First-principles data

Crystal  System  Theory  Remark  Bond length d(N-C) [angstrom]  Bond length d(N-Zr) [angstrom]  Perpendicular height above the outermost heavy atom of the adsorbate-free substrate [angstrom]
amorphous SiO2 with 4.1 Si-CH3 per nm²  N atom (in a molecule with no bond to the surface; bonded to 2 C and Zr; one of 3 alike) of intact adsorbed ZrCp(NMe2)3, coverage 0.69 per nm²  r2SCAN+rVV10  one small patch, and a learned potential made the glass  1.45  2.06  0.4